Simulation summary

compound	symmetry	system	functional	remark	gallium-69 contact hyperfine constant [MHz]	⁶⁹Ga anisotropic hyperfine parameter b (A∥ = a + 2b) [MHz]
GaN	-	native N interstitial (N$_{\mathrm{i}}$), charge 0, spin 1/2, about Cs symmetry, nucleus: Ga with 4 N at 1.89 to 1.94 Å, 2.63 Å from the atom with the most spin, mean of 2 alike	DD-PBE0 on HSE06 geometries	the isotropic part lacks core polarization	200	22.2
InGaZnO$_4$	P2/m, #10	vacancy–Mg defect pair (VZn–MgZn), Ga and Zn ordered in rows, charge -1, spin 1/2, about C1 symmetry, nucleus: Ga with 5 O at 1.87 to 2.15 Å, 1.89 Å from the atom with the most spin	DD-PBE0 on HSE06 geometries	this charge is never the stable one; the isotropic part lacks core polarization	-95.6	-1.05
beta-Ga$_2$O$_3$	C2/m, #12	O–Al defect pair (O$_{\mathrm{i}}$–Al$_{\mathrm{Ga}}$), charge +1, spin 1/2, on the Ga site with 6 O at a mean 2.00 Å, about C1 symmetry, nucleus: Ga with 4 O at 1.79 to 2.06 Å, 2.41 Å from the atom with the most spin	DD-PBE0 on HSE06 geometries	the isotropic part lacks core polarization	-6.87	1.11
zinc-blende GaAs	F-43m	vacancy of Ga, charge -2, spin 1/2, about C3v symmetry, nucleus: Ga with 4 As at 2.45 to 2.48 Å, 2.45 Å from the atom with the most spin, mean of 3 alike	PBEsol on HSE06 geometries	sensitive to the k-mesh; the isotropic part lacks core polarization	-10.9	3.53
GaP	-	native Ga interstitial (Ga$_{\mathrm{i}}$), charge +2, spin 1/2, about Td symmetry, nucleus: Ga with 4 P at 2.33 to 2.47 Å and 1 Ga at 2.87 Å, 2.87 Å from the atom with the most spin, mean of 6 alike	DD-PBE0 on HSE06 geometries	the isotropic part lacks core polarization	126	3.40
α-quartz SiO$_2$	-	Ga–C defect pair (GaSi–CO), charge -1, spin 1, about C1 symmetry, nucleus: Ga with 3 O at 1.81 to 1.82 Å and 1 C at 1.89 Å, part of the defect, 1.89 Å from the atom with the most spin	HSE06 hybrid DFT	the isotropic part lacks core polarization	-91.2	-4.75